Formula & System & Theory & Density of states within about 0.2 eV of the Fermi level [states/eV per atom] & Drude plasma energy (mean over directions) [eV] & Drude plasma energy (in the basal plane) [eV] & Drude plasma energy (along c) [eV] & Resistivity times mean free path, ρλ (mean over directions) [10⁻¹⁶ Ω m²] & Resistivity times mean free path, ρλ (in the basal plane) [10⁻¹⁶ Ω m²] \\
\hline
hexagonal close-packed Re & under biaxial strain of +1.2% in the (0001) plane & AM05 & 0.839 & 7.497 & 6.900 & 8.568 & 5.785 & 6.710 \\